| crystal | space group | functional | density of states within about 0.4 eV of the Fermi level [states/eV per atom] |
|---|---|---|---|
| Zr4CN3 | P2/m, #10 | GGA-PBEsol | 0.278 |